First-principles data

FeIr2Rh2 (Cm) | DFT-LDA (remark: not the ground state) | density of states within about 0.4 eV of the Fermi energy 1.219 states/eV per atom | near-E_F spin polarization 1.28 % | largest local magnetic moment (spin contribution) 2.378 μB
Ti4CoIrAl4 (P-1) | v2-sregTM | density of states within about 0.4 eV of the Fermi energy 0.745 states/eV per atom | near-E_F spin polarization -1.09 % | largest local magnetic moment (spin contribution) 1.180 μB
HfMo4Se10 (P-3m1) | TASK | density of states within about 0.4 eV of the Fermi energy 0.493 states/eV per atom
Co2Ni (P-3m1) | DFT (PBEsol) | density of states within about 0.4 eV of the Fermi energy 1.105 states/eV per atom | near-E_F spin polarization -60.20 % | frequency of the highest optical mode at Γ in the computed cell 286.6 cm^-1 | largest local magnetic moment (spin contribution) 1.660 μB
Cu2HgSnSe3Te (Cm) | r2SCAN+SOC | density of states within about 0.4 eV of the Fermi energy 0.119 states/eV per atom
BaCa3Al8 (P3m1) | OFR2 | density of states within about 0.4 eV of the Fermi energy 0.462 states/eV per atom
Y4AsBiSb2 (Cmmm) | mBEEF | density of states within about 0.4 eV of the Fermi energy 0.138 states/eV per atom | alloy formation enthalpy from the Cmmm parent compounds Y4AsSb3 and Y4AsBi3 -6.131 meV atom⁻¹
In3Al2GaP6 (C2/m) | r2SCAN meta-GGA | density of states within about 0.4 eV of the Fermi energy 0.428 states/eV per atom